First-principles data

transition-state theory on r²SCAN+rVV10 (no better than guessing on published processes) predicts that the initial uptake of pentakis(dimethylamido)tantalum with no inhibitor on bare Cu(111) versus methylated amorphous SiO<sub>2</sub> (a model of SiOCH), with 2.8 Si-CH<sub>3</sub> and 1.4 OH per nm² (p<sub>precursor</sub> = 10 Pa) (remark: this method missed its lab check on sticking probabilities; first steps on ideal surfaces, not a film's selectivity; one patch of a glass that a learned potential made; the slab may have a lower form; this approach missed its lab check on selectivity; uptake on Cu(111) may be too high) has a decadic logarithm of the uptake rate ratio r(Cu(111))/r(SiOCH) at 150 °C of 0.0, a decadic logarithm of the uptake rate ratio r(Cu(111))/r(SiOCH) at 250 °C of 0.0 and a decadic logarithm of the uptake rate ratio r(Cu(111))/r(SiOCH) at 350 °C of -0.2.